HSE06+D3(BJ) gives Pt3NbS6Se2 (P3m1, trigonal) an electronic density of states near the Fermi level (within about 0.4 eV) of 0.170 states/eV per atom.
DFT-r2SCAN gives Ga2AsSb (Cm) (+3% uniaxial strain along [100]) an a-axis lattice constant of 14.23 Å, a cell parameter along the b axis of 4.164 Å, a c lattice constant of 7.191 Å, a calculated density of 5.333 g/cm³, an average nearest-neighbor distance ⟨d_NN⟩ of 2.521 Å and a d_min(Sb–first shell) of 2.621 Å.
PET-OMAD-S (machine-learned potential) gives ordered Mg0.5Cd0.5S0.5Se0.5 (R3m, rhombohedral) (-1.5% biaxial strain in the (0001) plane) a total energy per atom referenced to zero strain of 3.083 meV atom⁻¹ and an average in-plane stress (σ_xx + σ_yy)/2 (tensile > 0) of -1.338 GPa.
DFT-HSE06 gives Ga2CoSe4 (I-42m, tetragonal) an a-axis lattice constant of 5.464 Å, a c lattice constant of 11.36 Å, a calculated density of 5.034 g/cm³, an average nearest-neighbor distance ⟨d_NN⟩ of 2.433 Å, a d_min(Se–first shell) of 2.431 Å and a maximum first-shell Se–neighbour separation r_max of 2.448 Å.
BLYP gives RuW (Pmma, orthorhombic) (on the lattice of WPt) an electronic density of states near the Fermi level (within about 0.2 eV) of 1.250 states/eV per atom and an average v_F of 3.570 10⁵ m/s.
B3LYP gives CsKPdGe2 (P-6m2) (+2% biaxial strain in the (10-10) plane) a lowest optical phonon frequency at Γ (imaginary shown as negative) of 17.85 cm-1.
SevenNet-0 (machine-learned potential) gives Nb2Pt (I4/mcm) a volume per atom of 17.7 Å^3/atom.
DFT-HSE06 gives Cu4Ni5CoLa2 (Cmmm, orthorhombic) (remark: doubtful: it includes the strain energy of another functional's geometry) a ΔE_f of -0.22 eV per atom.
HISS gives NaLiS2 (P-6m2) a single-crystal elastic constant C44 of -21.14 GPa.
rev-vdW-DF2 gives Zr3SeS (Cmcm) (remark: doubtful: it includes the strain energy of another functional's geometry) a ΔE_f of -1.23 eV per atom.
DFT-r2SCAN gives SnGaCuSe4 (I-4, tetragonal) (remark: without LO-TO splitting) a top zone-centre optical mode of 241 cm-1.
optB88-vdW gives delafossite ScCuO2 (R-3m) a lowest optical phonon frequency at Γ (imaginary shown as negative) of 122.8 cm-1.
DFT-r2SCAN gives Al5GaN3As3 (P3m1, trigonal) a ΔE_f of -0.66 eV per atom.
WC predicts that HfRu2Sb (P4/mmm) has an electronic density of states near the Fermi level (within about 0.2 eV) of 0.384 states/eV per atom and an average v_F of 4.253 10⁵ m/s.
DFT-r2SCAN gives Na2H2ClF3 (Pm) a highest Γ-point phonon frequency of the simulation cell of 2183 cm-1 and an enthalpy of mixing ΔH_mix from the Pnnm end members NaHF2 and NaHCl2 of 31.18 meV atom⁻¹.
DFT-r2SCAN predicts that Cu3Rh2Ba (P6/mmm, hexagonal) (remark: doubtful) has an electronic density of states near the Fermi level (within about 0.2 eV) of 0.752 states/eV per atom.